DFT results

PtNiSi in P4/nmm, Ge atom occupying a Si lattice site (GeSi), sublattice concentration 1/8 by HSE03 -> density of states within about 0.4 eV of the Fermi level 0.115 states/eV per atom
filled skutterudite BaFe4Sb12 by r2SCAN+rVV10 -> density of states within about 0.4 eV of the Fermi level 0.433 states/eV per atom, spin polarisation near the Fermi level -86.84 %, largest spin moment on one atom 0.814 μB
Ca3YAl8 in P3m1, neutral B in an interstitial position (B_{i}), 36-atom supercell by rSCAN -> density of states within about 0.4 eV of the Fermi level 0.441 states/eV per atom
Pd5In in R32, neutral missing In atom (VIn), 24-atom supercell by HISS -> density of states within about 0.4 eV of the Fermi level 0.784 states/eV per atom
SrYGa4 in I-4m2, La substituting for Sr, 1 in 5 by HSE06 -> density of states within about 0.4 eV of the Fermi level 0.443 states/eV per atom
ZrRhZnIn in F-43m by r2SCAN -> density of states within about 0.4 eV of the Fermi level 0.399 states/eV per atom
Au3In4Bi3 in P3m1, Zn atom occupying an Au lattice site (ZnAu) (next to 3 Au and 4 In), sublattice concentration 1/9 by WC -> density of states within about 0.4 eV of the Fermi level 0.414 states/eV per atom
Y5ScSb6 in C2/m, Sn atom occupying a Sb lattice site (SnSb) (site 2 of 2), sublattice concentration 1/18 by PBEsol -> density of states within about 0.4 eV of the Fermi level 0.223 states/eV per atom
YSnSe2O in Cmme, Gd substituting for Y, 1 in 6 by HSE06+D3(BJ) -> density of states within about 0.4 eV of the Fermi level 0.131 states/eV per atom, spin polarisation near the Fermi level 0.01 %, net spin moment of the cell 7 μB, largest spin moment on one atom 6.942 μB
MgRh2 in P63/mmc by rev-vdW-DF2 -> density of states within about 0.4 eV of the Fermi level 0.819 states/eV per atom
Pt2S3 in R-3m by LDA -> density of states within about 0.4 eV of the Fermi level 0.252 states/eV per atom
V3Te2 in Fmmm by LDA (VWN) -> density of states within about 0.4 eV of the Fermi level 0.741 states/eV per atom
SrCaAg2 in Pmma by HSE06 -> density of states within about 0.4 eV of the Fermi level 0.475 states/eV per atom
Hf4ZrTiN6 in P3, neutral N interstitial, 36-atom cell by WC -> density of states within about 0.4 eV of the Fermi level 0.261 states/eV per atom
HfPt3Pd4 in C2/m, Mn atom occupying a Hf lattice site (MnHf), sublattice concentration 1/4 by HSE06 -> density of states within about 0.4 eV of the Fermi level 0.576 states/eV per atom, spin polarisation near the Fermi level -11.94 %, net spin moment of the cell 6.605 μB, largest spin moment on one atom 4.452 μB
LaPdNi3B in P6/mmm, neutral La vacancy (6-fold site), 36-atom cell by HSE12 -> density of states within about 0.4 eV of the Fermi level 0.215 states/eV per atom